First-principles data

At the HISS level, a threefold-coordinated In atom (two As neighbors, one O neighbor, one dangling bond) near the Al2O3/In-terminated InAs(001) interface (0.7 Å into the InAs from interface 2, the lower cation-terminated (001) face of InAs against Al2O3, total charge +1, reaction: In-H + H on an anion → bare In + H2) (remark: one path at one site in one model; not checked against measurements) shows an initial-state energy relative to an isolated neutral dangling bond, gas-phase H2 and a hole at the valence-band maximum of InAs of -1.68 eV, an E_saddle w.r.t. isolated dangling bond (q = 0) + H2(g) + hole at the InAs VB edge of -0.83 eV and a final-state energy relative to the isolated neutral dangling bond, gas-phase H2 and a hole at the InAs VBM of -0.94 eV. According to PBEsol on HSE06 geometries, the (H_{i} + V_{In}) complex in indium phosphide (InP) (charge -1, spin 1/2, about Cs symmetry, nucleus: In with 4 P at 2.53 to 2.59 Å, 6.41 Å from the atom with the most spin, mean of 2 alike) (remark: the isotropic part lacks core polarization) has an isotropic hyperfine coupling constant a_iso for ¹¹⁵In of 30.3 MHz and a ¹¹⁵In dipolar hyperfine coupling T (A∥ = A_iso + 2T) of 5.00 MHz. At the r2SCAN+rVV10 level, the clean (111) surface of gold (periodic surface cell, 0.87 nm² in area) shows an E_vac − E_F of 5.27 eV. At the r2SCAN with a full core hole level, an O atom (neighbours Ga at 1.85 Å (which has 3 O), Zn at 1.95 Å (4 O), In at 2.06 Å (6 O); 3.23 Å from the defect) at an O vacancy (charge 0; the missing O was bonded to 3 Ga; nearest metals Ga at 1.4 Å, Ga at 1.6 Å, Ga at 2.1 Å, Ga at 2.8 Å and Ga at 3.4 Å) in amorphous InGaZnO_x (In/Ga/Zn molar ratio 1/4/1) (remark: such values missed their lab check; a learned potential made the glass) shows a chemical shift of the O K absorption edge onset vs. the same atom with the defect absent of -0.53 eV and an O K-edge absorption centroid shift relative to the same atom without the defect of 0.21 eV. According to HSE06, the (Ti_{Zr} + Hf_{Zr}) complex in monoclinic ZrO2 (P2_1/c) (charge -1, spin 1/2, about C1 symmetry, nucleus: Ti with 7 O at 2.03 to 2.34 Å, part of the defect and with the most spin) (remark: transition-metal guests' couplings missed their lab check; the orbital term is left out, and may be large) has a dipolar hyperfine constant T for ⁴⁷Ti (A∥ = a_iso + 2T) of 16.5 MHz. According to r2SCAN+rVV10, the PtSSe-on-PtS2 bilayer, AbC CbA stacked, with the PtSSe layer ordered Se-Pt-S upward (stacking sequence read from the bottom up, capital letters denote anions, lattice-matched by strain) (remark: not checked against measurements) has a stacking energy ΔE_stack relative to the AbC AcB registry of 99.52 meV per unit cell, a vertical distance between the nearest atomic planes of adjacent layers of 3.806 Å and a potential step (top vacuum minus bottom vacuum) of -664.7 mV. At the rev-vdW-DF2//r2SCAN+rVV10 level, the etch step (*Si)GeF3 + HF(g) → *SiH + GeF4(g) (HF breaking the last Ge-Si back bond; once the site has reacted with 2 HF) on (2×1)-reconstructed Si0.5Ge0.5(100) surface with each dimer atom terminated by one hydrogen atom (initial coordination shell of the reacting Ge: 3 F at 1.73, 1.75 and 1.75 Å plus 1 Si at 2.39 Å, scissile bond 2.39 Å, supercell area 1.22 nm²) (remark: not checked against measurements; one random arrangement of the alloy) shows an adsorption energy ΔE_ads of the unreacted species (more negative = more strongly bound) of -0.41 eV. According to r2SCAN on r2SCAN+rVV10 geometries, an O atom (bonded to C; one of 4 alike) of intact adsorbed Mo(CO)6 on (001) facet of monoclinic-phase HfO2, fluorinated to 7.6 bridging F per nm² (adsorbate coverage of 0.95 per nm²) (remark: one of several forms of this termination; the surface is metastable, as it has a lower form) has a ground-state Bader charge of O of -1.13 e, a Bader charge of O with the core hole (hole charge included) of -0.67 e, a number of electrons gained by the adsorbate on core-hole formation from Bader analysis, which overestimates the charge transfer of 0.06 and a CLS_max − CLS_min for O 1s over like atoms (initial state) of 0.25 eV. According to HSE06, the (V_{B} + O_{N}) complex in BN (F-43m) (charge -1, spin 1/2, about Cs symmetry, nucleus: B with 4 N at 1.52 to 1.59 Å, 1.52 Å from the atom with the most spin, mean of 2 alike) (remark: in a test radical the isotropic part was over 25% off the all-electron value) has a principal ¹¹B hyperfine coupling constant of smallest magnitude of -11.9 MHz, a boron-11 HFC principal value (second largest in magnitude) of -20.4 MHz, a boron-11 HFC principal value (largest in magnitude) of -21.1 MHz and a core-polarization contribution to the ¹¹B isotropic hyperfine coupling constant of 1.82 MHz. At the r2SCAN on HSE06 geometries level, the Hf_{Mg} defect in magnesium oxide (MgO) (charge 0, spin 1, about C2h symmetry, nucleus: O with 5 Mg at 2.04 to 2.13 Å and 1 Hf at 2.19 Å, 2.19 Å from the atom with the most spin, mean of 2 alike) shows a ¹⁷O NQCC of -0.96 MHz and a Voronoi spin population of the atom of 0.080 electrons. At the LDA level, Zn-Si co-doped h-BN-like Al0.67Sc0.33N (4.17% Zn, 4.17% Si of cation sites), constrained to be planar (stress-free, Al28Sc16Si2Zn2N48 SQS supercell, one configuration) (remark: not checked against measurements) shows a unit-cell edge length a of 3.408 Å and a c of 4.230 Å. According to r2SCAN+rVV10, a Ta atom (in C8H20N2OTa; bonded to 2 N and O, and to 3 O of the surface) of the adsorbed product of the step O-Ta(NtBu)(NEt2)2* + H2O → O-Ta(NtBu)(NEt2)(OH)* + HNEt2 (earlier: Ta(NtBu)(NEt2)3 binds at O-H and loses NEt2 as HNEt2) on a-InGaZnO4 (6.9 OH/nm²) (adsorbate coverage of 0.86 per nm²) (remark: one small patch, and a learned potential made the glass; the surface is metastable, as it has a lower form; the product may have lower forms) has a smallest bonded Ta–N distance of 1.79 Å, a maximum bond distance r_max(Ta–N) of 1.98 Å, a d(Ta–O) of 2.16 Å, a min. Ta-O bond length (to surface) of 2.07 Å, a max. Ta-O bond length (adsorbate-substrate) of 2.26 Å and a vertical offset Δz from the highest non-H atom of the pre-adsorption surface of 0.5 Å. At the ωB97M-V/SMD//B3LYP-D4 level, the aqueous cleavage of the Si-Br bond of Si(SiH3)3-Br (a cluster model of silicon after a halogen's etch) by HO2⁻ (keeping its O-O bond) (with 3 extra explicit water molecules and 1 M etchant, via an associative route) (remark: this method missed its lab check; the change with temperature is unreliable; rough, as its top isn't a saddle) shows a ΔG‡(80 °C, largest rise from reactants or any earlier minimum) of 26.6 kJ mol⁻¹ and a log₁₀(k_TST/s⁻¹) per bond (80 °C, [etchant] = 1 M) of 8.9. At the r2SCAN-D4/SMD//B3LYP-D4 level, Ge–N bond cleavage in GeF3-NHGe(OH)3 (a cluster model of an oxidized germanium nitride surface) by H3PO4 in aqueous solution (with 3 extra explicit water molecules and 1 M etchant, via an associative route) (remark: this method missed its lab check; the change with temperature is unreliable) shows a log₁₀(k_TST/s⁻¹) per bond (80 °C, [etchant] = 1 M) of 3.1 and a log₁₀(k_TST/s⁻¹) per bond (160 °C, [etchant] = 1 M) of 5.0. According to HSE06 ΔSCF on r2SCAN+rVV10 geometries, an N atom (in C8H24N4Ta; bonded to 2 C and Ta; one of 4 alike) of the adsorbed product of the step O-H* + Ta(NMe2)5 → O-Ta(NMe2)4* + HNMe2 on TiO2(001) (anatase, hydroxylated, terminal OH at 4.7 nm⁻²) (adsorbate coverage of 0.78 per nm²) (remark: not checked against measurements; the real surface's full reconstruction is left out; the product may have lower forms) has a N 1s core-level shift referenced to N with 2 C neighbours and one Ta neighbour in Ta(NMe2)5 vapour, averaged over 5 such atoms of 0.77 eV. At the r2SCAN+rVV10 level, a near-interface Si dangling bond with Si-Ge, Si-O and Si-Si back bonds in the stack of SiO2 on Si0.5Ge0.5(001) biaxially strained to match Si (0.7 Å into the Si0.5Ge0.5 from interface 2, total charge 0, reaction: Si-H + H′2 → Si-H′ + HH′) (remark: one path at one site in one model; the reactants have a lower arrangement; the same calculation in HSE06 missed its lab check) shows an initial state (IS) energy with the noninteracting neutral passivated defect and H2 gas molecule as the reference of 0.56 eV.